Calculated properties

Q: What does r2SCAN give for the (001) surface of InHBr (C2/m) (8.9 Å film)?
A: The computed bandgap energy is 3.1 eV.